DFT results

* CeOsSi3 [I4mm]: optB86b-vdW density of states within about 0.2 eV of the Fermi energy 0.987 states/eV per atom
* LiH [No. 160], -3% equibiaxial strain in (0001): r²SCAN theoretical electronic band gap 3.82 eV
* SrN6 [No. 70]: TASK theoretical smallest direct gap 5.106 eV
* Lu2C3N6 [R-3c]: HSE theoretical smallest direct gap 5.530 eV